First-principles data

marcasite-type OsSb2, (100) surface, 6.0 Å film by DFT-PBEsol => surface formation energy 2.06 J m-2
rhombohedral ordered Cd0.4Zn0.6S0.6Te0.4 (R3m, #160), (11-20) surface, 6.1 Å film by DFT-PBEsol => surface formation energy 0.27 J m-2
NaCl-type MgSe, (110) surface, 9.7 Å film by DFT-PBE => surface formation energy 0.74 J m-2
rhombohedral ordered PbSe0.5Te0.5 (R-3m, #166), (11-20) surface, 4.4 Å film by DFT-PBEsol => surface formation energy 0.27 J m-2